When Zr3Pt3AlGa2 (Amm2, no. 38) is calculated with DFT (PBEsol), the average bond length from Al to its 4 closest atoms is 2.584 Å. When Cu4AlGa3Se2Te6 (P1) is calculated with DFT (r2SCAN), the average bond length from Al to its 4 closest atoms is 2.596 Å. When Al3In3P2As3Sb (Pmm2, no. 25) is calculated with DFT (r2SCAN), the average bond length from Al to its 4 closest atoms is 2.486 Å. When InAlP2 (Cm, no. 8) is calculated with DFT (r2SCAN), the average bond length from Al to its 4 closest atoms is 2.394 Å.